| compound | space group | case | method | remark | result |
|---|---|---|---|---|---|
| barium cuprate | P4/nmm | - | BEEF-vdW | doubtful | volume per atom 15.4 Å^3/atom |
| PuCoC2 | Amm2 | +2.25% biaxial strain parallel to (001) | r2SCAN meta-GGA | - | total magnetic moment per atom 1.23 μB/atom |
| Ni4AuAl3 | P4/mmm | - | r2SCAN meta-GGA | - | density of states within about 0.2 eV of the Fermi energy 0.533 states/eV per atom |
| HfZr2S5Te | P1 | -2% biaxial strain parallel to (001) | CHGNet 0.3.0+D3(BJ) (machine-learned potential) | - | strain energy 4.334 meV atom⁻¹; mean in-plane stress (negative in compression) -1.518 GPa |
| Mn2CoS2O4 | Cm | uniaxially strained by +1.6% along [010] | HISS | - | theoretical bandgap 0.00 eV |
| Cu2HgSiS3Se | Cm | - | DFT (PBEsol) | - | frequency of the lowest Γ-point optical mode (negative values denote imaginary frequencies) 39.45 1/cm |
| Ti2SiGe | C2/m | +0.5% biaxial strain parallel to (100) | WC | - | density of states within about 0.2 eV of the Fermi energy 0.566 states/eV per atom |
| Li3MgIr4Zn4 | Cm | - | r2SCAN+D3(BJ)-ATM+SOC | - | ΔHf -0.24 eV atom⁻¹ |
| TlVF8 | Amm2 | - | HSE06 hybrid DFT | - | volume per atom 13.7 Å^3/atom |
| Al2B4N3As3 | Amm2 | - | rVV10 | - | hole effective mass mh* harmonically averaged over directions 0.403 m_e |
| Sr5Bi2OSe | P4/mmm | - | HSE06 hybrid DFT | - | theoretical bandgap 1.44 eV |
| Bi3SbSeTe5 | Pm | +1% biaxial strain parallel to (001) | r2SCAN+D3(BJ) | - | theoretical minimum vertical band gap 0.385 eV |
| Fe4CoAl2 | R-3m | at p = 6 GPa | PBEsol+DMFT | - | highest long-lived on-site d-electron moment in the paramagnetic (PM) phase 1.775 μ_B; highest instantaneous on-site magnetic moment of the d electrons 2.304 μ_B |
| PtTlSe | C2/m | - | PET-OMat-S (machine-learned potential) | - | ΔHf -0.35 eV atom⁻¹ |
| SrCdCu2As2 | P-3m1 | - | DFT (PBEsol) | - | volume per atom 19.1 Å^3/atom |
| SnWSSe3 | Pm | - | optB88-vdW | - | density of states within about 0.2 eV of the Fermi energy 0.253 states/eV per atom |